Simulation summary

formula	symmetry	method	result
Hf$_2$Fe$_2$Si$_2$C	No. 12	DFT-r2SCAN	principal EFG component V$_{zz}$ at the Hf site -1.94 ×10²¹ V/m²; (V$_{xx}$ − V$_{yy}$)/V$_{zz}$ at the Hf site 0.43; magnitude of the Hf quadrupole coupling constant 158 MHz; highest pure quadrupole resonance frequency of hafnium 33.1 MHz; principal EFG component V$_{zz}$ at the Fe site -1.97 ×10²¹ V/m²; (V$_{xx}$ − V$_{yy}$)/V$_{zz}$ at the Fe site 0.93
Ni3TiTe4	P-43m	DFT-r2SCAN	principal EFG component V$_{zz}$ at the Ni site 0.14 ×10²¹ V/m²; (V$_{xx}$ − V$_{yy}$)/V$_{zz}$ at the Ni site 0.00; magnitude of the Ni quadrupole coupling constant 0.564 MHz; highest pure quadrupole resonance frequency of nickel 0.282 MHz; principal EFG component V$_{zz}$ at the Ti site 0.00 ×10²¹ V/m²; principal EFG component V$_{zz}$ at the Te site -24.9 ×10²¹ V/m²